Computed values

Al9O(TeO6)4(OH) [Cm]
functional: HSE06
calculated band gap: 4.12 eV

(0001)-oriented Nb5N6 surface [P63/mcm]
functional: r2SCAN
work function: 3.32 eV

(0001)-oriented Ba2CaH6 surface [P-3m1]
functional: r2SCAN+rVV10
surface energy: 0.58 J/m²

AgHg4Cd6InTe6Se6 [P1], spin-restricted
functional: r2SCAN+rVV10
volume: 31.3 Å³ per atom

BaGaAsO [Cmcm]
functional: r2SCAN+rVV10
bulk modulus: 62 GPa

Sc2Nb2N5H [C2]
functional: r2SCAN
volume: 10.7 Å³ per atom

ZnGaON [R3m]
functional: derived from HSE06, and from the study of doping limits (r2SCAN+rVV10, against HSE06's band edges)
span between the two doping limits: 1.27 eV

(010)-oriented Li5CuCo3Si3O12 surface [Pc], on: cation
functional: r2SCAN+U
adsorption energy of CO on a metal or metalloid ion: -1.48 eV
adsorption energy of H2O on a metal or metalloid ion: -0.79 eV
adsorption energy of CO on a metal or metalloid ion less that of H2O: -0.69 eV

Sm2BiSb [P63/mmc]
functional: r2SCAN
volume: 32.9 Å³ per atom

Zn13AlO14 [P3]
functional: r2SCAN
density: 5.53 g/cm³
energy above competing phases: 31 meV/atom
cohesive energy: 3.97 eV/atom
states at Fermi level: 0.04 per eV per atom

SrCaZn2O4 [P21/m]
functional: r2SCAN
bulk modulus: 99 GPa

Y3BiO6 [R-3]
functional: r2SCAN
volume: 15.6 Å³ per atom